DFT results

CoMn (Pm-3m) by vdW-DF2 => density of states N(E) averaged over approximately EF ± 0.4 eV 0.924 states/eV per atom, spin polarization around the Fermi energy 71.37 %, highest zone-center phonon frequency of the computed cell 278.0 cm-1, largest on-site spin moment 2.860 Bohr magnetons
ZrNiGe (Pnma) by SCAN => density of states N(E) averaged over approximately EF ± 0.4 eV 0.435 states/eV per atom
HfTiNi4 (F-43m) by HSE06 hybrid DFT => density of states N(E) averaged over approximately EF ± 0.4 eV 0.588 states/eV per atom
Zr6CN5 (P-3m1) by r2SCAN meta-GGA => density of states N(E) averaged over approximately EF ± 0.4 eV 0.297 states/eV per atom